First-principles data

According to DFT-r2SCAN, Zn on the In site (ZnIn) in indium orthoniobate (InNbO4) [P2/c, no. 13] (1 in 4) has a total spin magnetic moment of the cell of 1 μB and a maximum spin magnetic moment on a single atom of 0.142 μB.